First-principles data

optB88-vdW gives AlGaCo2 [P4/mmm, No. 123] ((100) biaxial strain, ε = +1.6%) a cell volume per atom of 12.0 Å³/atom.
DFT (PBEsol) gives Nb2S5 [P2/m, No. 10] (under 3 GPa) a density of states N(E) averaged over approximately EF ± 0.2 eV of 0.587 states/eV per atom.
r2SCAN meta-GGA predicts that TiHfGe2Si2 [C2, No. 5] has a density of states N(E) averaged over approximately EF ± 0.2 eV of 0.322 states/eV per atom.
RPBE predicts that Y2O3 [R-3c, No. 167] has an average electron effective mass of 0.50 mₑ.
DFT (PBEsol) gives Zn3Co3As2 [Pmm2, No. 25] a ρ_calc of 8.023 g/cc, a mean nearest-neighbour distance of 2.328 angstrom, a lattice constant a of 3.785 angstrom, a cell length b of 6.494 angstrom, a c of 4.402 angstrom and a mean distance d_avg of the 12 nearest atoms from the Co site of 2.675 angstrom.
DFT (PBEsol) gives rock salt ScN [Fm-3m, No. 225] (under 20 GPa) a density of states N(E) averaged over approximately EF ± 0.2 eV of 0.039 states/eV per atom.
r2SCAN+rVV10 gives GeSSe [P3m1, No. 156] (remark: doubtful: it includes the strain energy of another functional's geometry) an E_form of -0.24 eV/atom.
MACE-MPA-0 (machine-learned potential) predicts that Hf3ZrSi4 [Pc, No. 7] has a compression modulus of 158 GPa.
r2SCAN meta-GGA predicts that wurtzite MgTe [P6_3mc, No. 186] ((0001) biaxial strain, ε = -0.5%) has a theoretical direct band gap of 3.164 eV. Experimentally, unstrained MgTe (β, wurtzite, P63mc) has a band gap of 3.49 eV (direct).
HSE06 hybrid DFT predicts that CoNaCs2F6 [Fm-3m, No. 225] (-1.5% axial strain in the [111] direction) has a magnetic moment of 0.40 μ_B/atom.
B3LYP predicts that ZnCoTe2 [P-4m2, No. 115] has a maximum local spin moment of 2.244 μ_B.
DFT (PBE) gives ZrGeSi2O8 [C2] a theoretical direct band gap of 4.351 eV.